At the r²SCAN+D3(BJ)-ATM level, InAl3O6 (space group R-3) shows an electron band mass of 0.40 mₑ.
At the GFN1-xTB (tight binding) level, SnSi7C8 (space group Cm) (+3% shear strain between [001] and [010]) shows an electron band mass of 0.57 mₑ.
According to DFT-LDA, CaSnCl4 (space group P4/nmm, No. 129) (at p = 4 GPa) has an electron band mass of 0.49 mₑ.
At the r²SCAN level, Zr3TiO8 (space group Pmmm, No. 47) (remark: doubtful) shows an electron band mass of 1.80 mₑ.
At the GGA-PBEsol level, SrC2N2S2 (space group C2/c, No. 15) ((001) in-plane biaxial strain of -3%) (remark: doubtful) shows an electron band mass of 1.36 mₑ.
According to DFT-LDA, La2LuScO6 (space group P-6m2, No. 187) has an electron band mass of 0.98 mₑ.
At the GGA-PBE level, Sc2O2Se (space group I4/mmm) shows an electron band mass of 2.94 mₑ.
According to DFT-LDA, MgPbO2 (space group P4mm, No. 99) has an electron band mass of 0.37 mₑ.
At the vdW-DF level, Rb2AgAsO4 (space group P21/m, No. 11) shows an electron band mass of 0.41 mₑ.
According to WC, Sr2HfZrO6 (space group P4/mmm) has an electron band mass of 0.47 mₑ.
According to GGA-PBE, orthorhombic tridymite (SiO2) (space group C2221, No. 20) (+3% (100) biaxial strain, out-of-plane dimension fixed) has an electron band mass of 0.57 mₑ. Measurements on SiO2 (amorphous) find an electron mass of 0.5 m_e (film, tunnelling effective mass, thermally grown thin oxide, Fowler-Nordheim tunnelling).
At the GLLB-SC level, berlinite (AlPO4) (space group P3121, No. 152) shows an electron band mass of 0.55 mₑ.